We ran r2SCAN+rVV10 on the (0001) surface of Mg3In2Se6 (R-3m) and found that its E_vac − E_VBM is 5.47 eV.

We ran r2SCAN+rVV10 on Hg2SiF5 (Cm) and found that its volumetric mass density is 6.27 g/cm³, its energy relative to competing phases is 44 meV per atom, its cohesion energy is 3.81 eV per atom and its total density of states (TDOS) at EF is 0.05 per eV per atom.

We ran DFT (r2SCAN) on a pyrochlore samarium dititanate(110) slab and found that its surface energy is 1.22 J m⁻².

When Sc3Ir2Cu (Cmmm) is calculated with DFT (r2SCAN), the middle principal plasma frequency normalised by the highest is 0.92, the planar-surface αs is 42 %, the daylight transmittance at a film thickness of 10 nm is 38 %, the −ε1/ε2 at 633 nm is 0.38, the reflectivity R(λ = 633 nm) is 57 % and the 633 nm reflectivity contrast between light polarizations is 2 points.

When triclinic Fe₇O₄(PO₄)₄ (P-1, No. 2) is calculated with r2SCAN+U, the rigidity modulus is 64 GPa and the Young modulus is 168 GPa.

We ran DFT (r2SCAN) on monoclinic TiTa₂Nb₂ (C2/m, No. 12) and found that its middle principal plasma frequency normalised by the highest is 0.94, its planar-surface αs is 32 %, its daylight transmittance at a film thickness of 10 nm is 32 %, its −ε1/ε2 at 633 nm is 0.44, its reflectivity R(λ = 633 nm) is 56 % and its 633 nm reflectivity contrast between light polarizations is 2 points.

When an orthorhombic TaNiGe(112) slab (Pnma, No. 62) (no spin) is calculated with DFT (r2SCAN), the surface energy is 2.03 J m⁻².

When orthorhombic C₄H₇AsO₂S₂ (Fdd2, No. 43) is calculated with r2SCAN+rVV10, the formation enthalpy is -0.33 eV per atom.

When the (114) surface of Fe5Al2Si (I4/mmm) is calculated with DFT (r2SCAN), the surface energy is 1.79 J m⁻².

When wurtzite-stannite Cu₂MgSiSe₄ is calculated with MPB, on r2SCAN+rVV10 with the gap of HSE06, the shortest wavelength with anomalous dispersion in a waveguide is 782 nm.

We ran DFT (r2SCAN) on an orthorhombic Cu₂CdGeTe₂S₂(010) slab (Pmn2₁, No. 31) and found that its E_vac − E_VBM is 5.08 eV.

We ran HSE06, with r2SCAN's spin-orbit correction on orthorhombic Na₂Ge₂S₅ (Cmcm, No. 63) and found that its calculated photodiode band gap is 3.69 eV.

When an orthorhombic Th₂Au₃Al₄Si₂(151) slab (Cmmm, No. 65) is calculated with DFT (r2SCAN), the surface energy is 1.36 J m⁻².

When rhombohedral Ca₄MnO₅ (R-3m, No. 166) is calculated with DFT (r2SCAN), the rigidity modulus is 70 GPa and the Young modulus is 177 GPa.

We ran DFT (r2SCAN) on cubic Na₆OTe₂ (Fm-3m, No. 225) and found that its rigidity modulus is 12 GPa and its Young modulus is 30 GPa.

We ran r2SCAN+rVV10 with independent particles and HSE06's gap, where absorption reaches 1 per μm on monoclinic AgMgInSe₃ (Cm, No. 8) (remark: by direct transitions alone, 0.17 eV above the indirect gap) and found that its threshold energy hν for an absorption coefficient of 1 per micron is 1.38 eV.